Simulation summary

* Rh3Al (space group No. 221): PBEsol+DMFT calculated band-gap energy 0.00 eV
* Sr2YInAg2Se6 (space group No. 8): r2SCAN (remark: doubtful: this method may have relaxed the cell to another structure than the given one) calculated band-gap energy 0.73 eV
* Cu2MgSnSSe3 (space group Cm): r2SCAN calculated band-gap energy 0.33 eV
* K3RbGe2As4 (space group No. 8), uniaxial strain ε = +1% along [100]: DD-r2SCANH calculated band-gap energy 1.98 eV
* Rb4OCl2 (space group No. 139): DD-RSH-CAM calculated band-gap energy 3.74 eV
* InBP2 (space group No. 160), uniaxial strain ε = +1.2% along [1-100]: PBEsol calculated band-gap energy 0.00 eV
* MoZnInF6 (space group No. 149): HSE06 calculated band-gap energy 3.64 eV
* Hf4RhCd (space group P4/mmm), on the lattice of Hf4RhIn: PBEsol calculated band-gap energy 0.00 eV